Calculated properties

rev-vdW-DF2 run on α-cristobalite SiO2(101) with 4.9 single silanols per nm², band of the O-H stretch of weakly hydrogen-bonded OH bonded to Si (one mode per cell) at the reacting site after the step O-H* + Ru(EtCp)(dmpd) → O-Ru(dmpd)* + EtCpH (dmpd = 2,4-dimethylpentadienyl), 1.6 nm² cell (remark: the product may have lower forms) finished: average interatomic distance in the bonds that stretch = 0.994 angstrom